Compound, Space group, Case, Method, Remark, Result, measured
H8 O8 Pt1 Sr2, "P21/c, monoclinic", -, DFT-HSE06, -, magnetization M 0.0 μB per atom, -
o-MoRuP, -, spin polarization neglected, r²SCAN+rVV10, -, volume per atom 13 Å³ per atom, -
Sc3Sn7, Cmmm, face: (0 1 0), DFT-r2SCAN, -, surface energy γ of the (010) face with its energetically favored termination 0.39 J/m2; WF of the (010) termination with the lowest surface energy 4.24 eV, -
SmCoGe2, Cmcm, -, DFT-r2SCAN, -, ρ_calc 8.18 g cm⁻³; E_compound − E_competing phases -12 meV per atom; density of states at the Fermi energy 0.44 per eV per atom, -
orthorhombic BeSiN2, Pna21, -, HSE06+D3, -, magnetization M 0.0 μB per atom, -
spinel Lu2CdS4, -, -, r²SCAN+rVV10, -, G 25 GPa; Young modulus 68 GPa, -
Al7 B1 Cu8 S32 Zn16, "I-42m, tetragonal", -, B3LYP, -, ΔHf -1.0 eV atom⁻¹, -
scheelite hafnium germanate, -, -, DD-r²SCANH with spin-orbit coupling, -, DD-r²SCANH Eg(min. direct) − Eg(fundamental) 0.18 eV, -
Sb1 Si1 Te3, "R-3, rhombohedral", -, r²SCAN+D4, -, ρ_calc 5.40 g cm⁻³; E_compound − E_competing phases -24 meV per atom, -
Al1 Cu2 In1 S3 Se1, "P1, triclinic", -, "HSE06 with spin-orbit coupling where it matters, averaged at 300 K, over all directions", -, HSE06 mean hole effective mass mh* 0.97 m_e, -
monoclinic dibarium titanate, -, -, DFT-r2SCAN, -, bulk modulus 70 GPa, -
Ba3 Bi5, "Fdd2, orthorhombic", -, DFT-PBEsol, -, magnetization M 0.0 μB per atom, -
monoclinic praseodymium dititanate, -, -, "HSE06 (on a learned potential's structures, which DFT didn't relax again where its forces were small, with any size correction from that potential's own relaxations, and in HSE06's lattice)", -, "Em (Cu_i, lowest-barrier path, HSE06) 0.329 eV", -
alpha-ZnP2O6, C2/c, -, r²SCAN+rVV10, -, ρ_calc 3.68 g cm⁻³; E_compound − E_competing phases -43 meV per atom; cohesive energy of the solid 5.14 eV atom⁻¹, ZnP2O6 (amorphous): density 2.88 g/cm³ (melt-quenched glass)
Al1 Co2 Fe2, "R-3m, rhombohedral", (01-18) face, DFT-r2SCAN, -, surface energy per unit area 2.6 J/m2, -
Bi3 O7 Sb1, "P-1, triclinic", -, "r²SCAN, averaged at 300 K, over all directions", -, mean hole effective mass mh* 3.37 m_e, -
half-Heusler ScPtSb, -, -, r²SCANh, -, computed minimum direct band gap 1.54 eV; computed Eg (with SOC) 0.95 eV; ρ_calc 9.44 g cm⁻³; E_compound − E_competing phases -296 meV per atom, -
C1 N1 Ti4, "R-3m, rhombohedral", -, DFT-r2SCAN, -, magnetization M 0.0 μB per atom, -
C2 Cr4 Ga1 Os1, "P-6m2, hexagonal", -, DFT-PBEsol, -, ρ_calc 9.64 g cm⁻³; E_compound − E_competing phases 30 meV per atom; density of states at the Fermi energy 0.64 per eV per atom, -
ScGa3N4, Cm, -, r²SCAN+rVV10, -, ρ_calc 5.34 g cm⁻³; E_compound − E_competing phases 144 meV per atom; cohesive energy of the solid 5.02 eV atom⁻¹, -
Cu3TaTeSe2S, Cm, -, HSE06+D3, -, computed energy gap 2.1 eV, -
Ba3 Mg1 Sn3, "C2/m, monoclinic", -, r²SCAN+rVV10, -, ΔHf -0.8 eV atom⁻¹, -
Lu2AgAl3, R-3m, (02-21) surface, the study of adsorption in HSE06 (starting from r²SCAN's structures), -, HSE06 adsorption energy of OH -2.01 eV; Ead of Cl using HSE06 -2.45 eV; HSE06 adsorption energy difference E_ads(Cl) − E_ads(OH) -0.44 eV, -
nickel orthovanadate (Ni3V2O8), "Cmce, orthorhombic", (110) face, r²SCAN+U, -, surface energy per unit area 1.1 J/m2, -
Ag1 Al1 P2 Se6, "P312, trigonal", -, r²SCAN+rVV10, -, ρ_calc 4.66 g cm⁻³; E_compound − E_competing phases 5 meV per atom; cohesive energy of the solid 3.39 eV atom⁻¹, -
Ca1 Er2 Te4, "P2/m, monoclinic", -, DFT-HSE06, 4f levels left out, computed minimum direct band gap 1.20 eV; computed Eg (with SOC) 0.89 eV, -
Ge1 K1 Te5 Tl1, "I4/mcm, tetragonal", -, DFT-r2SCAN, -, ΔHf -0.4 eV atom⁻¹, -
F48 Pd8 Pt7 Ru1, "R-3, rhombohedral", -, r²SCAN0, -, ΔHf -1.7 eV atom⁻¹, -
Fe1 Ir1 O6 Sr2, "P-1, triclinic", (001) face, DFT-r2SCAN, -, surface energy per unit area 1.4 J/m2, -
Hf7 O16 Zr1, "P1, triclinic", (01-1) face, r²SCAN+rVV10, -, surface energy per unit area 1.7 J/m2, -
PdSc8In7F48, P-1, -, DFT-r2SCAN, -, ρ_calc 3.78 g cm⁻³; E_compound − E_competing phases 10 meV per atom; cohesive energy of the solid 4.93 eV atom⁻¹, -
B7 Ga24 N32 W1, "P1, triclinic", -, DFT-r2SCAN, -, highest magnetic moment on any atom 1.07 Bohr magnetons; Js 0.05 T, -